Calculated properties

PET-OMat-S (machine-learned potential) predicts that MoReSe2Te2 [P3m1] (remark: doubtful: it includes the strain energy of another functional's geometry) has a formation enthalpy of -0.20 eV per atom.
PBE+U predicts that Cd2Fe2O5 [Cc] has a formation enthalpy of -1.51 eV per atom.
PBEsol predicts that WTi3Si2Ge2 [Pm] has a formation enthalpy of -0.41 eV per atom.
Measurements on ZnS (phase not stated) find a formation enthalpy of -205.98 kJ/mol, or -1.0674 eV/atom (298.15 K). PW91 gives wurtzite ZnS [P63mc] (starting prototype: wurtzite) (remark: doubtful: it includes the strain energy of another functional's geometry) a formation enthalpy of -0.84 eV per atom.